Calculated properties

IrNi$_3$GeSi$_3$ [Pm, No. 6] by DFT (r2SCAN) -> density of states within about 0.4 eV of the Fermi energy 0.265 states/eV per atom